DFT results

* InCdAgSe₃ (Cm, #8): DFT-PBEsol incompressibility 53 GPa